First-principles data

Al5 Ni1 Pt2 Ru2 in P4/mmm, (1 1 0) slab, film 6.4 angstroms in thickness
functional: r2SCAN
specific surface energy: 1.76 J/m²

Ca2 Ga1 Pt4 Zn3 in P-4m2
functional: r2SCAN
length of lattice vector a: 4.158 angstrom
c-axis lattice parameter: 10.66 angstrom

Hf5Ru4Ni in P4/mmm, (110) surface, 4.5 Å film
functional: PBEsol
remark: doubtful
DOS near EF (about ±0.2 eV): 0.572 states/eV per atom

TlAsS2 in P-1, sheet, 2 layers
functional: r2SCAN+rVV10
me*: 0.38 m0

Ni1 S2 in P21/c, sheet, number of layers: 4
functional: rVV10
energy of cleavage: 0.55 J/m²

Al2 Ru1 Ti1 in F-43m
functional: DD-r2SCANH
theoretical max. energy gap near EF: 0.774 eV
theoretical E_LUMO − E_HOMO: 0.774 eV

wurtzite-derived Zn3MoN4, gallium incorporated on the zinc sublattice (GaZn) (site 2 of 2), sublattice concentration 1/12
functional: r2SCAN+D3(BJ)-ATM
M_tot per cell: 1 μB
maximum local spin moment: 0.164 μB

C2N2H5Cl in Cmc21
functional: TASK
remark: doubtful
direction-averaged hole mass mh (harmonic mean): 7.902 m0

Co1 Ni1 Si1 in Pnma, molybdenum incorporated on the cobalt sublattice (MoCo), sublattice concentration 1/8
functional: HSE06
DOS near EF (about ±0.4 eV): 0.476 states/eV per atom

Cu1 S2 Y1 in P3m1, (11-20) slab, film 3.9 angstroms in thickness
functional: MS1
remark: doubtful: it includes the strain energy of another functional's geometry
specific surface energy: 0.52 J/m²

Cd4 Mg1 Se2 Te3 in Cm, neutral vacant cadmium site (VCd) (next to 4 Te), 30-atom host supercell
functional: r2SCAN+rVV10
remark: doubtful: the moment doesn't fit the electron count, so bands are partly filled on this k-mesh
M_tot per cell: 0.749 μB
maximum local spin moment: 0.121 μB

HfNbWC3 in P3m1, Ti substituting for Hf, 1 in 4
functional: LDA
DOS near EF (about ±0.4 eV): 0.291 states/eV per atom

Ge8SSe3Te4 in Pm, neutral Te-on-Se antisite (site 2 of 3), 32-atom cell, from the pure elements
functional: r2SCAN
remark: doubtful: it includes the strain energy of another functional's geometry
energy of formation: 0.39 eV

N2 Rb2 Te1 in C2/c, oxygen incorporated on the nitrogen sublattice (ON), sublattice concentration 1/12
functional: r2SCAN
theoretical max. energy gap near EF: 1.193 eV
theoretical E_LUMO − E_HOMO: 1.193 eV

Pb4 Sn1 Te5 in I4/mmm
functional: MACE-MPA-0 (machine-learned potential)
volume: 34.9 Å3/atom

In1 Te1 Zr1 in I4/mmm, (1 0 0) slab, film 8.0 angstroms in thickness
functional: GAM
remark: doubtful: it includes the strain energy of another functional's geometry
specific surface energy: 0.74 J/m²

As3 Ga5 P1 Sb1 in Imm2, (0 1 0) slab, film 4.0 angstroms in thickness
functional: HSE03
theoretical electronic band gap: 1.54 eV

Cl8 F4 K1 Rb3 in I4/mmm
functional: r2SCAN
formation energy from the elements: -1.54 eV per atom

Al1 Pt5 Zn2 in Pbam
functional: HSE06
remark: doubtful: it includes the strain energy of another functional's geometry
formation energy from the elements: -0.78 eV per atom

L12 Ag3In, nickel incorporated on the silver sublattice (NiAg), 16.7% Ni doping
functional: PBEsol+DMFT
maximum long-time d-shell magnetic moment in the paramagnetic phase: 0.169 μB
highest instantaneous on-site magnetic moment of the d electrons: 0.978 μB

tetragonal scheelite BiVO4, arsenic incorporated on the bismuth sublattice (As_Bi), sublattice concentration 1/4
functional: PBEsol
substitutional energy: 1.35 eV

Bi1 Mg3 Pt12 in P4/mmm, silver incorporated on the platinum sublattice (AgPt) (site 3 of 5), sublattice concentration 1/24
functional: r2SCAN
length of lattice vector a: 3.977 angstrom
c-axis lattice parameter: 16.02 angstrom
mean dopant–neighbour distance over the 12 closest atoms: 2.804 angstrom
relative variation of the volume per atom: 0.504 %

Ge4 S1 Se4 Sn1 in R3m, (11-20) slab, film 3.9 angstroms in thickness
functional: HSE06
theoretical minimum direct band gap: 1.585 eV

Ba2 O8 Zr3 in C2/m, (1 1 0) slab, film 5.7 angstroms in thickness
functional: r2SCAN
ionization potential (IP): 5.19 eV